niobium phosphide (Pnma); GGA-PBEsol; heat of formation -0.85 eV atom⁻¹
YWAs3 (P21/m), biaxially strained by -1% in the (001) plane; GGA-PBEsol; volume per atom 29.0 Å3/atom